DFT results

Formula & Case & Functional & Remark & Result \\
\hline
otherwise H-covered 4H-SiC(11-20) & reaction SiH3* → SiH2* + H* (decomposition of an adsorbed fragment; the group's H moves to a surface C atom that is bonded to its site) at two bonded surface atoms (Si-SiH3 and bare C), 1.07 nm² cell & RPBE//r2SCAN+rVV10 & r2SCAN+rVV10 missed its lab check on barriers & energy barrier 1.13 eV; reverse barrier 1.64 eV \\
amorphous SiO$_{2}$ with a methylated surface, used as a model of SiOCH, having 2.8 Si-CH$_{3}$ and 1.4 OH per square nanometer & reaction benzaldehyde → C7H6O(CH3)* (in which the surface's Si-C bond parts, with what it took from the surface in brackets), simulation cell cross-section 1.45 nm² & rev-vdW-DF2//r2SCAN+rVV10 & r2SCAN+rVV10 missed its lab check on barriers; a lower, reacted state exists; one patch of a glass that a learned potential made; the slab may have a lower form & activation energy E$_{a}$ referenced to the adsorbed state 2.84 eV \\
Cu2O(100) with 5.6 bridging OH per nm² (a model of copper's native oxide) & reaction O-H* + AlMe2(OiPr) → O-AlMe2* + iPrOH (AlMe2(OiPr) = isopropoxodimethylaluminium), 1.43 nm² cell & r2SCAN+rVV10 & this method missed its lab check on barriers; includes a rearrangement of the surface & activation energy E$_{a}$ referenced to the adsorbed state 0.60 eV \\
β-Si3N4(0001) with 6.0 NH2 and 6.0 NH per nm² & reaction N-Hf(NMe2)3* + N2H4 → N-Hf(NMe2)2(NHNH2)* + HNMe2 (co-reactant's ligand exchange; following N-H* + Hf(NMe2)4 → N-Hf(NMe2)3* + HNMe2; the grafted Hf is bonded to one NH and one NH2 of the surface), 1.50 nm² cell & rev-vdW-DF2//r2SCAN+rVV10 & r2SCAN+rVV10 missed its lab check on barriers; a higher saddle may lie on the way & E$_{a}$ (relative to the adsorbed state) 1.13 eV; E$_{TS}$ relative to separated reactants 0.29 eV; backward barrier from the adsorbed products 0.86 eV \\
bare (100) face of TiN & reaction MeSH → SMe* + H* (by S-H scission, on the surface's metal atoms; MeSH = methanethiol), simulation cell cross-section 1.16 nm² & r2SCAN+rVV10 & this method missed its lab check on barriers; a structure isn't fully relaxed & activation energy E$_{a}$ referenced to the adsorbed state 0.58 eV; E$_{TS}$ relative to the separated reactants -0.22 eV \\
hydroxylated monoclinic ZrO$_{2}$ (-111) surface with a bridging OH density of 4.5 nm⁻² & reaction O-H* + HfCp(NMe2)3 → O-Hf(C5H5)(NMe2)2* + HNMe2 (HfCp(NMe2)3 = (cyclopentadienyl)tris(dimethylamido)hafnium), simulation cell cross-section 1.33 nm² & HSE06-D3(BJ)//r2SCAN+rVV10 & r2SCAN+rVV10 missed its lab check on barriers; a lower, reacted state exists; includes a rearrangement of the surface & activation energy E$_{a}$ referenced to the adsorbed state 0.09 eV \\
H-terminated Si(001)-(2×1) except at the reaction site & reaction SiHCl* → Si* + HCl(g) (elimination from an adsorbed fragment; the group's Cl leaves with one of its own H atoms) bridging the two atoms of one dimer (Si and Si), periodic surface cell, 2.36 nm² & rev-vdW-DF2//r2SCAN+rVV10 & not checked against measurements & energy barrier 2.39 eV; backward barrier from the adsorbed products 0.24 eV \\
amorphous Al$_{2}$O$_{3}$ with 7.2 OH per 100 Å² of surface & reaction APTES → C9H22NO3Si* + H* (by N-H scission; APTES = (3-aminopropyl)triethoxysilane), simulation cell cross-section 1.11 nm² & r2SCAN+rVV10 & this method missed its lab check on barriers; crowded by its periodic images; one patch of a glass that a learned potential made; the slab has a lower form & activation energy E$_{a}$ referenced to the adsorbed state 1.57 eV; E$_{TS}$ relative to the separated reactants -0.75 eV \\
bare Ru(0001) & reaction MoCl5 → MoCl4* + Cl* at a full inhibitor layer of butylphosphonic acid (bound by BuPO3H2 → PC4H10O3* + ½ H2; 5.7 per nm²), 1.57 nm² cell & r2SCAN+rVV10 & not checked against measurements; from a constrained structure, not a true saddle; the adsorbed precursor is ionized, so this holds only at about one per cell; the inhibitors move aside, over an unknown barrier; the reference layer relaxed to a lower form & activation energy E$_{a}$ referenced to the adsorbed state 5.47 eV \\
amorphous SiBCN with 8% H (modelled as Si28B24N54C8H10) & reaction Si-C + H2O → Si-OH + H-C of one molecule with one Si-C bond, at the bond with the lowest transition state found & r2SCAN+rVV10 & barely checked against measurements; the glass is a bond-switching model; this glass's gap and easiest reactions may be those of defects; probably about 0.2 eV too low, to judge by coupled cluster on molecules; the molecule may have easier ways to react; a higher saddle may lie on the way & activation energy E$_{a}$ from the lowest-energy pre-reaction state at the bond 0.37 eV \\
hydrogen-terminated germanium (110) with one Ge-H bond per top-layer atom & etch step (*Ge)(*GeH)2GeH + H2O(g) + NH3(g) → (*Ge)(*GeH)2Ge(OH) + H2(g) + NH3(g) (H2O replacing H, with NH3 as the proton's relay), supercell cross-section 1.36 nm² & HSE06-D3(BJ)//r2SCAN+rVV10 & r2SCAN+rVV10 missed its lab check on barriers & forward barrier from the adsorbed state 1.60 eV; TS energy relative to isolated reactants 1.03 eV; backward barrier from the surface-bound products 1.26 eV \\
clean C54-TiSi$_{2}$(001) & reaction Mo(CO)6 → Mo(CO)5* + CO* (with further changes of bonds), simulation cell cross-section 1.57 nm² & r2SCAN+rVV10 & this method missed its lab check on barriers; includes a rearrangement of the surface; other bonds change too; the adsorbed molecule has a nearly broken bond; the slab has a lower form & activation energy E$_{a}$ referenced to the adsorbed state 0.47 eV \\
W(110) with a (2×1) overlayer of 0.5 ML O in threefold hollow sites & reaction SiMe3(NMe2) → SiMe3* + NMe2* (SiMe3(NMe2) = (dimethylamino)trimethylsilane), simulation cell cross-section 1.13 nm² & optB88-vdW//r2SCAN+rVV10 & r2SCAN+rVV10 missed its lab check on barriers & activation energy E$_{a}$ referenced to the adsorbed state 0.73 eV; E$_{TS}$ relative to the separated reactants -0.16 eV \\
clean silicon (001) surface with a 2×1 reconstruction & reaction SnCl2(g) → SnCl2* (addition to dangling bonds; the Sn atom bridges the two sites) at neighbouring atoms of two dimers in one row (bare Ge and bare Ge), periodic surface cell, 2.36 nm² & HSE06-D3(BJ)//r2SCAN+rVV10 & r2SCAN+rVV10 missed its lab check on barriers; a lower path may exist; other bonds change too; the saddle covers only part of the step; the saddle may be that of another motion & E$_{a}$ (relative to the adsorbed state) 0.07 eV; E$_{TS}$ relative to separated reactants -2.50 eV \\
bare Cu(111) & reaction AlMe3 → AlMe2* + Me* (dissociative adsorption), 0.88 nm² cell & RPBE//r2SCAN+rVV10 & r2SCAN+rVV10 missed its lab check on barriers & E$_{a}$ (relative to the adsorbed state) 0.17 eV; E$_{TS}$ relative to separated reactants 0.54 eV; reverse barrier 0.13 eV; overall energy barrier (largest rise from any state to a later one) 0.54 eV \\
amorphous HfO$_{2}$ with 6.7 OH per 100 Å² of surface & reaction C6H6N* + H2 → aniline + H* at a full inhibitor layer of aniline (bound by aniline + OH* → C6H6N* + H2O; 4.2 per nm²), simulation cell cross-section 1.19 nm² & r2SCAN+rVV10 & this method missed its lab check on layers' densities and losses; a lower path may exist; one patch of a glass that a learned potential made & activation energy E$_{a}$ referenced to the adsorbed state 1.05 eV; E$_{TS}$ relative to the separated reactants 0.98 eV \\